Calculations on Ga₂Al₃P₂Sb₃ (R3m) with r²SCAN yield a theoretical largest gap near EF of 0.765 eV and a theoretical gap between the highest occupied and lowest unoccupied levels of 0.765 eV.

With rMS-RPBEl, we obtain for Pb substituting for Ga in Sc2AgGa (Fm-3m) (1 in 8) (remark: doubtful: it includes the strain energy of another functional's geometry) a substitutional energy of 0.4 eV.

Calculations on AgAl(001) surface (Fd-3m) (6.0 Å film) with LDA (remark: doubtful) yield a density of states within about 0.2 eV of the Fermi energy of 0.333 states/eV per atom.

Calculations on Fe₅GaP (P4/mmm) with GGA-PBEsol yield a density of states within about 0.4 eV of the Fermi energy of 0.818 states/eV per atom, a DOS spin polarization near EF of -61.35 % and a largest local magnetic moment (spin contribution) of 2.341 μ_B.

With GGA-PBEsol, we obtain for Co replacing Ru in Mg₃Ru₂Ga₃ (P-62m) (1 in 6) a substitutional energy of 0.3 eV.

With HSE06, we obtain for Si replacing Ga in Rh₇Ga (Fm-3m) (1 in 4) a substitutional energy of -0.3 eV.

With HSE06, we obtain for RbLiWO₄(100) surface (I-4) (8.6 Å film) a surface formation energy of 0.3 J/m².

Calculations on La₅YBi₂Te₄ (C2) with PET-OMAD-S (machine-learned potential) yield a VRH shear modulus G of 13.95 GPa, a VRH-averaged elastic modulus E of 38.85 GPa, a highest zone-center phonon frequency of the computed cell of 145.3 cm^-1, an enthalpy of mixing ΔH_mix from the Immm end members Y₃BiTe₂ and La₃BiTe₂ of 2.561 meV per atom, a ν_VRH of 0.393 and a longitudinal acoustic velocity (polycrystalline average) of 3.299 km/s.

With GGA-PBEsol, we obtain for the neutral Se self-interstitial in Ni₃GeSe₄ (I-42m) (32-atom cell, from the pure elements) (remark: doubtful: the cells may differ in a second way, such as a distortion that only some of them made, so their differences needn't come from the stated change) an energy of formation of 0.4 eV.

Calculations on N replacing O (site 4 of 5) in Y₄HfZrO₁₀ (P-1) (1 in 20) with HSE06 (remark: doubtful) yield a theoretical largest gap near EF of 2.709 eV.

Calculations on K replacing Sr in Ba₂SrTaO₆ (P2₁/c) (1 in 4) with MS-B86bl yield a density of states within about 0.4 eV of the Fermi energy of 1.034 states/eV per atom.

With PET-MAD-S 1.6 (machine-learned potential), we obtain for AlSb (P42/mnm) a formation energy of -0.2 eV atom⁻¹. Experimentally, AlSb (F-43m) has a formation enthalpy of -50.2 kJ/mol.

Calculations on zinc metasilicate(11-20) surface (R3m) (11.0 Å film) with optPBE-vdW (remark: doubtful: it includes the strain energy of another functional's geometry) yield a surface formation energy of 0.0 J/m².

Calculations on Cr₃Ru (P4/mmm) with r²SCAN (remark: doubtful) yield a formation energy of 0.1 eV atom⁻¹.

Calculations on Sr2AuAl7 (P4mm) with LDA yield a density of states within about 0.4 eV of the Fermi energy of 0.309 states/eV per atom.

With r2SCAN+rVV10, we obtain for Mo replacing W in WTi₂SiC₄ (P3m1) (1 in 4) a substitutional energy of -0.1 eV.

With SCAN+rVV10, we obtain for Rb₃TaSe₂Po₂(110) surface (Fmm2) (12.7 Å film) an electron affinity of 3.2 eV.

Calculations on an isolated sheet of ZrMoS₂Te₂ (Cm) (2 layers) with HISS yield a theoretical band gap of 0.0 eV.

With MACE-MPA-0 (machine-learned potential), we obtain for Sn replacing Fe (next to 4 Fe and 4 Ge) in D03 Fe₃Ge (1 in 24) a substitutional energy of 2.4 eV.

Calculations on La₂Ir₃CuP₄ (C222) with HSE06 yield a density of states within about 0.4 eV of the Fermi energy of 0.338 states/eV per atom.

Calculations on Y2RhSi2 (P4/mbm) with PET-MAD-S 1.6 (machine-learned potential) yield an incompressibility of 113 GPa.

With HSE06, we obtain for Sc replacing Zr in Hf₃ZrBi₂P₂ (P3m1) (1 in 4) a substitutional energy of -0.1 eV.

Calculations on a neutral C interstitial in Ta7Mo (P-1) (32-atom cell, Ta-rich) with r2SCAN+SOC (remark: doubtful: it includes the strain energy of another functional's geometry) yield an energy of formation of -1.4 eV.

Calculations on tungsten dioxide(110) surface (Fm-3m) (3.5 Å film) with HSE06 yield a theoretical band gap of 0.0 eV.